{"formula": "YAl3O6", "sg": "No. 15", "xc": "r²SCAN", "V/N [Å³ per atom]": 10.7}
{"formula": "Ag16Cd7PdGe8S32", "sg": "No. 1", "xc": "r2SCANh", "calculated Eg (with SOC) [eV]": 0.87, "crystallographic density Dx [g/cm^3]": 4.79, "energy relative to competing phases [meV/atom]": 20}
{"formula": "Bi3Sb2Te2", "sg": "No. 12", "xc": "r2SCAN+rVV10", "bulk elastic modulus [GPa]": 39}
{"formula": "Ag3VO4 (silver orthovanadate)", "sg": "No. 121", "case": "(1 0 1) slab", "xc": "r²SCAN", "surface energy γ [J/m²]": 0.45}
{"formula": "LaNiIrGa2(1 0 3) slab", "sg": "No. 129", "xc": "r²SCAN", "r2SCAN E_ads(CH4, molecular) [eV]": -0.21}
{"formula": "Th3PaC4(01-15) slab", "sg": "No. 166", "xc": "r2SCAN+rVV10", "workfunction [eV]": 2.23}
{"formula": "Ca3WO6 (tricalcium tungstate)", "sg": "No. 146", "experiment": "Ca3WO6 (P21/c): formation enthalpy = -2933 kJ/mol (298 K)", "xc": "r²SCAN", "formation energy [eV/atom]": -3.05}
{"formula": "Cr2Te4O11", "sg": "No. 14", "case": "neutral vacant tellurium site (Va_Te), Te-rich regime", "xc": "r²SCAN", "energy of formation [eV]": 4.28}